Formula, Space group, Functional, Result
trigonal SrScNi2Ga2, No. 164, SevenNet-l3i5 (machine-learned potential), C44 15.02 GPa; Poisson's ratio (Voigt–Reuss–Hill average) 0.369; polycrystalline P-wave velocity 4.041 km s⁻¹; polycrystalline transverse sound velocity 1.840 km s⁻¹; Debye temperature derived from elastic moduli 229.7 K
Al3InS4F4, P3m1, SevenNet-0+D3(BJ) (machine-learned potential), C44 5.67 GPa; Poisson's ratio (Voigt–Reuss–Hill average) 0.316
hexagonal Dy3Ag3Si2Ge, No. 189, PET-OMat-S (machine-learned potential), C44 63.86 GPa; Poisson's ratio (Voigt–Reuss–Hill average) 0.264; polycrystalline P-wave velocity 4.194 km s⁻¹; polycrystalline transverse sound velocity 2.374 km s⁻¹; Debye temperature derived from elastic moduli 287.7 K
tetragonal CuTlTe2, No. 115, PBEsol+D3(BJ), C44 23.67 GPa; Poisson's ratio (Voigt–Reuss–Hill average) 0.357; polycrystalline P-wave velocity 3.172 km s⁻¹; polycrystalline transverse sound velocity 1.494 km s⁻¹; Debye temperature derived from elastic moduli 162.3 K